DFT results

Compound & Case & Method & Remark & Result \\
\hline
a-HfO₂ with a surface OH coverage of 6.7 per nm² & reaction [C5H7O2]* + Ru(tmm)(CO)3 → [C5H7O2]Ru(tmm)(CO)2* + CO (Ru(tmm)(CO)3 = tricarbonyl(trimethylenemethane)ruthenium) at a full inhibitor layer of acetylacetone (enol) (bound by Hacac + OH* → C5H7O2* + H2O; 3.3 per nm²), less one molecule per cell,, slab cell with a surface area of 1.19 nm² & ωB97M-V//r²SCAN+rVV10 & not checked against measurements; one patch of a glass that a learned potential made & reaction energy from the separated reactants to the adsorbed products 0.63 eV; ΔE, separated reactants → separated products 0.78 eV \\
Cu6 cluster on Ru(0001) & before reaction with the surface & DFT (PBEsol) & the same calculation in r2SCAN+rVV10 missed its lab check & energy of the heaped or upright form less the flat-lying form 1.03 eV \\
interstitial H2O (molecular or as 2 OH) in low-density amorphous InGaZnO₄ (ρ = 5.24 g/cm³) & at a site beside a void where it rests at charge 0 as two hydroxyls, with O bonded to In at 2.06 Å, In at 2.09 Å, and O bonded to Zn at 2.02 Å, In at 2.33 Å, In at 2.38 Å & HISS & a learned potential made the glass; not checked against measurements, and a related check on crystals missed; one site in one model & E(2 OH) − E(intact molecule) -0.58 eV \\
amorphous SiO2 & reaction Si-O + H2S → Si-SH + H-O of one molecule with one Si-O bond, at one 1.61 Å bond picked as typical, with the attacked Si bonded to 4 O, and the leaving O to 2 Si at an angle of 158° to the bond & rev-vdW-DF2 on r²SCAN+rVV10 geometries & the same calculation in r2SCAN+rVV10 missed its lab check on reaction energies; a learned potential made the glass & product-state energy with the free molecule plus empty glass as the zero of energy (negative = more stable) 1.44 eV \\
Si₂H₆ on the Si-terminated C49-TiSi₂(021) surface (a < c < b) & - & rev-vdW-DF2 & this method missed its lab check & E_ad (negative = bound) -0.37 eV; formation energy w.r.t. SiH₄(g) + H₂(g) -0.26 eV \\
fcc Cu/fcc Rh (111) interface & from bottom to top, interface supercell of 13:12 surface cells, strain no more than 1.1%, close-packed rows 16° off those of the crystal before & RPBE & the same calculation in r2SCAN missed its lab check; an idealized interface & adhesion work of Rh atop Cu 2.46 J m⁻² \\
Ni(Me-amd)2 adsorbed on Al/Ni-terminated NiAl(110) precovered with 4.9 CN per nm² & 1.64 nm² cell, Me-amd: N,N'-dimethylacetamidinate & rev-vdW-DF2 & this method missed its lab check on clean surfaces; it binds differently on the clean surface & weakening of adsorption relative to the clean surface (positive if weaker) 0.19 eV \\
WO₂I on tetragonal WSi₂(112) with Si termination & - & rev-vdW-DF2 & this method missed its lab check & E_ad (negative = bound) -5.04 eV; reaction energy to form it from solid tungsten and gaseous HI, H₂O and H₂ -3.25 eV \\
the reaction SiH3CH3* → CH3* + SiH3* on Cu(111) & - & rev-vdW-DF2 & a lower path, on which other bonds change too, may exist & C-Si separation at the saddle point for the dissociating bond 2.61 Å; ν‡ (magnitude of the imaginary frequency, fixed slab) 327 1/cm; transition-state net Bader charge of the adsorbate -0.18 e; zero-point energy correction to the forward activation energy -0.09 eV \\
clean Mo(110) surface & reaction InMe3 → InMe2* + Me* (InMe3 = trimethylindium) at a full inhibitor layer of butanethiol (bound by BuSH → C4H9S* + ½ H2; 5.9 per nm²), slab cell with a surface area of 1.54 nm² & r²SCAN+rVV10 & not checked against measurements; a higher saddle may lie on the way; from a constrained structure, not a true saddle; the inhibitors move aside, over an unknown barrier & E_TS relative to the separated reactants 1.56 eV; ΔE‡ (from the adsorbed state) 2.02 eV \\
LaAlO₃ in the amorphous state & reaction La-O + HF → La-F + H-O of one molecule with one La-O bond, for cleavage of one typical La–O bond of length 2.5 Å, La center bound to 6 O, departing O bound to 1 Al and 3 La, angles at O of 94°, 98° and 141° to the bond & PBE0-D3(BJ) on r²SCAN+rVV10 geometries & the same calculation in r2SCAN+rVV10 missed its lab check on reaction energies; a learned potential made the glass; other bonds change too; the search is unsure in glasses with a metal; the molecule falls apart with no barrier & product-state energy with the free molecule plus empty glass as the zero of energy (negative = more stable) -1.09 eV \\
elementary step CH₃C(CH₃)NCCH₃* + * → CH₃C(CH₂)NCCH₃* + H* on θ-CuAl₂(001) with Al termination & - & optB88-vdW//rev-vdW-DF2 & the same calculation in rev-vdW-DF2 missed its lab check & forward activation barrier from the adsorbed reactant 0.98 eV \\